Computed values

- C in Fd-3m, Al on C's site next to O on C's site, charge -2, spin 1/2, about C1 symmetry, nucleus: C with 4 C at 1.48 to 1.56 Å, 1.48 Å from the atom with the most spin: HSE smallest-magnitude principal value of the ¹³C hyperfine tensor -21.2 MHz, intermediate-magnitude principal value of the ¹³C hyperfine tensor -25.8 MHz, principal ¹³C hyperfine coupling constant of largest magnitude -26.4 MHz, part of the ¹³C hyperfine constant a_iso due to core-electron spin polarization 3.02 MHz